Computed values

Formula & Space group & Case & Theory & Remark & Result \\
\hline
BrClH$_4$O$_2$Pb & Cm, No. 8 & - & DFT (PBEsol) & without LO-TO splitting & highest Γ-point phonon frequency 3429 cm^-1 \\
AuKSe$_2$ & P4/mbm, No. 127 & -1% biaxial strain in the (100) plane & DFT (LDA) & - & strain energy E$_s$ 1.189 meV per atom; avg. in-plane stress (+ = tension) -0.732 GPa \\
Pb3HgTe4 & C2/m & - & DFT (PBEsol) & without LO-TO splitting & highest Γ-point phonon frequency 110 cm^-1 \\
RuPt2 & Immm & - & DFT (r2SCAN) & - & calculated density 18.55 g/cc; average nearest-neighbor distance 2.709 angstrom; unit cell dimension a 2.753 angstrom; length of lattice vector b 3.881 angstrom; unit-cell edge length c 8.231 angstrom; average distance from the Ru site to its 12 nearest neighbors 2.743 angstrom \\